DFT results

Compound	Symmetry	Case	Method	Remark	Result
rhombohedral Al₅B₂P₂As₅	R3m	-	DFT (PBEsol)	-	calculated E_gap 0.32 eV
monoclinic Bi₄SOSe₂Cl₄	Cm	ε = +4.5% along [001], all other strain components zero	PET-OMat-S+D3(BJ) (machine-learned potential)	doubtful: it relaxed to a cell whose proportions differ from the given one's by over 8%; without LO-TO splitting	ω_max(Γ) 431 cm^-1
hexagonal KAuBr₂	P6₃/mmc	-	hybrid DFT (HSE06)	-	calculated E_gap 4.43 eV
tetragonal Mo₄CoP	I422	-	PET-OMat-S (machine-learned potential)	-	lowest optical phonon frequency at Γ (imaginary shown as negative) 109.0 cm^-1